formula & system & functional & calculated lowest direct band-gap energy E$_{dir}$ [eV] \\
\hline
TiO$_2$ & 2D slab & PBEsol & 2.910 \\